DFT results

trigonal Cu2Al3 [P-3m1, trigonal], +1.6% biaxial strain parallel to (0001), zero out-of-plane strain by PET-OMat-S (machine-learned potential) (remark: without LO-TO splitting) => maximum zone-center phonon frequency (no LO-TO splitting) 332 cm⁻¹